r²SCAN+rVV10 run on bare Mo(110), band of the C-H stretch of CH2 bonded to C and two Mo (the higher in wavenumber of 2 such; one mode per cell) at the reacting site after the step Et* → CH2=CH2* + H* (earlier: Et is adsorbed alone), 1.1 nm² cell (remark: such values missed their lab check in r2SCAN+rVV10; the product may have lower forms) finished: harmonic frequency ω = 3086 cm⁻¹, anharmonic wavenumber estimated from a Morse potential = 2952 cm⁻¹, harmonic wavenumber with deuterium substituted for hydrogen = 2271 cm⁻¹
DFT-PBEsol run on α-cristobalite SiO2(101) with 4.9 single silanols per nm², band of the C-C stretch of CH bonded to two C and Ru (the lower in wavenumber of 2 such; one mode per cell) at the reacting site before the step O-Ru(C5H5)* + H2O + H2O → O-Ru(OH)* + CpH + H2O (earlier: RuCp2 binds at O-H and loses Cp as CpH), 1.6 nm² cell (remark: such values missed their lab check in r2SCAN+rVV10) finished: harmonic frequency ω = 1106 cm⁻¹
r²SCAN+rVV10 run on hydroxylated monoclinic HfO2(-111), with 2.3 terminal OH and 2.3 bridging OH per nm², band of the Al-C stretch of CH3 bonded to Al (mixed with the skeletal bend at Al bonded to two C and two O; rock of CH3 bonded to Al; one mode per cell) at the reacting site after the step O-H* + AlMe3 → O-AlMe2* + CH4, 1.3 nm² cell (remark: such values missed their lab check in r2SCAN+rVV10; the product may have lower forms) finished: harmonic frequency ω = 672 cm⁻¹, harmonic wavenumber with deuterium substituted for hydrogen = 626 cm⁻¹
rev-vdW-DF2 run on Ru(0001) with no preadsorbed species, band of the W-C stretch of C bonded to O, two Ru and W (mixed with the W-C stretch of C bonded to O and W; one mode per cell) at the reacting site after the step W(CO)5* → W(CO)4* + CO* (earlier: W(CO)6 dissociates at its bond to CO), 1.0 nm² cell (remark: such values missed their lab check in r2SCAN+rVV10; the product may have lower forms) finished: harmonic frequency ω = 438 cm⁻¹
DFT (r2SCAN) run on 4H-SiC, S–P complex (S_C–P_Si), 4H polytype, charge +1, Cs symmetry, local vibrational mode: the highest of 3, mostly of atoms other than the defect's P, in a phonon gap (remark: its lab check passed, but had no case like this) finished: harmonic frequency ω = 691 cm⁻¹, harmonic wavenumber for ¹²C → ¹³C isotopic substitution at a site 1.80 Å from the P atom of the defect = 671 cm⁻¹
r²SCAN+rVV10 run on OH/H-terminated Si(100)-(2×1) (one of each per dimer, all OH on the same side of the dimer row), band of the Si-O stretch of O bonded to Hf and Si (mixed with the Hf-O stretch of O bonded to Hf and Si; one mode per cell) at the reacting site before the step O-H* + O-HfCl3* → (O)2HfCl2* + HCl (earlier: HfCl4 binds at O-H and loses Cl as HCl), 1.2 nm² cell finished: harmonic frequency ω = 944 cm⁻¹, harmonic wavenumber with deuterium substituted for hydrogen = 950 cm⁻¹
DFT-PBEsol run on α-Al2O3(0001) (hydroxylated, bridging OH: 15.3 nm⁻²), band of the O-H stretch of hydrogen-bonded OH bonded to two Al (2 modes per cell) at the reacting site before the step O-H* + RuCp2 → O-Ru(C5H5)* + CpH, 1.4 nm² cell (remark: such values missed their lab check in r2SCAN+rVV10) finished: intensity-weighted average harmonic wavenumber = 3402 cm⁻¹
r²SCAN+rVV10 run on β-Si3N4(0001) functionalized with NH2 at 6.0/nm² and NH at 6.0/nm², band of the bend of NH bonded to two Si (the higher in wavenumber of 2 such; 3 modes per cell) at the reacting site before the step N-H* + HfI4 → N-HfI3* + HI, 1.5 nm² cell (remark: such values missed their lab check in r2SCAN+rVV10) finished: intensity-weighted average harmonic wavenumber = 1219 cm⁻¹, harmonic wavenumber with deuterium substituted for hydrogen = 1050 cm⁻¹
DFT-PBEsol run on Ir(111) with no preadsorbed species, band of the bend of CH bonded to two C and Ir (the 2nd highest in wavenumber of 5 such; one mode per cell) at the reacting site after the step RuCp2 → Ru(C5H5)* + C5H5*, 1.0 nm² cell (remark: such values missed their lab check in r2SCAN+rVV10; the product may have lower forms) finished: harmonic frequency ω = 1200 cm⁻¹
r²SCAN+rVV10 run on bare (110) surface of GaAs, gain peak (mostly the antisymmetric C-H stretch of CH3 bonded to Si) in the infrared difference spectrum (after less before, reacting groups only, field normal to the surface, 20 cm-1 line width) of the step SiMe3(NMe2) → SiMe3* + NMe2*, 1.4 nm² cell (remark: the product may have lower forms) finished: harmonic frequency ω = 3081 cm⁻¹
PBEsol at r²SCAN's lattice run on zinc-blende SiGe (F-43m), C on Si's site next to a vacancy of Si, an ordered alloy, charge +1, Cs symmetry, local vibrational mode: the 2nd highest of 3 (remark: the cell may be too small; may depend on the cell's size and k-points) finished: harmonic frequency ω = 523 cm⁻¹
RPBE at r²SCAN's lattice run on hexagonal La2O3 (P-3m1), N on O's site, charge +4, at a 4-fold site of O, C1 but nearly Cs symmetry, local vibrational mode: the 3rd highest of 3, mostly of atoms other than the defect's N (remark: its lab check passed, but had no case like this) finished: harmonic frequency ω = 629 cm⁻¹
DFT (r2SCAN) run on alpha-Ge, As–Al complex (As_Ge–Al_Ge), at the measured lattice, charge 0, C3v symmetry, local vibrational mode: the highest of 2, 2-fold degenerate finished: harmonic frequency ω = 381 cm⁻¹, harmonic vibrational frequency (64-site supercell, single k-point) = 386 cm⁻¹
DFT (r2SCAN) run on wurtzite AlN (P63mc), interstitial C (C_i), charge +1, Cs symmetry, local vibrational mode: the only one, mainly a stretch of N-C finished: harmonic frequency ω = 1756 cm⁻¹, harmonic LVM frequency (defect carbon as ¹³C instead of ¹²C) = 1721 cm⁻¹, harmonic frequency ω with nitrogen-15 substituted for one nitrogen-14 atom at a distance of 1.24 Å from the defect's carbon = 1728 cm⁻¹
r²SCAN+rVV10 run on amorphous InGaZnO4 surface carrying 6.9 × 10¹⁴ OH/cm², band of the bend of OH bonded to two Zn (mixed with the bend of OH bonded to Ga; bend of OH bonded to Al and Zn; the higher in wavenumber of 2 such; one mode per cell) at the reacting site after the step O-AlCl2* + H2O → O-AlCl(OH)* + HCl (earlier: AlCl3 monomer binds at O-H and loses Cl as HCl), 1.2 nm² cell (remark: such values missed their lab check in r2SCAN+rVV10; one small patch, and a learned potential made the glass; noisy force constants; the product may have lower forms) finished: harmonic frequency ω = 851 cm⁻¹
r²SCAN+rVV10 run on W(110) with no preadsorbed species, band of the rock of CH3 bonded to N (the 3rd highest in wavenumber of 3 such; one mode per cell) at the reacting site after the step SiMe3(NMe2) → SiMe3* + NMe2*, 1.1 nm² cell (remark: such values missed their lab check in r2SCAN+rVV10; the product may have lower forms) finished: harmonic frequency ω = 1074 cm⁻¹, harmonic wavenumber with deuterium substituted for hydrogen = 828 cm⁻¹
RPBE at r²SCAN's lattice run on zinc-blende InP (F-43m), N on P's site next to O on P's site, charge +1, Cs symmetry, local vibrational mode: the highest of 6, mainly a stretch of In-N (remark: the structure may be metastable in r2SCAN) finished: harmonic vibrational frequency (64-site supercell, single k-point) = 468 cm⁻¹
DFT (r2SCAN) run on C (Fd-3m), Sn on C's site next to interstitial C, charge -1, Cs symmetry, further mode above the host's phonon bands: the 3rd highest of 3 calculated, largest on a C with 4 C as neighbours (remark: the defect has a further local mode, which wasn't calculated) finished: harmonic frequency ω = 1385 cm⁻¹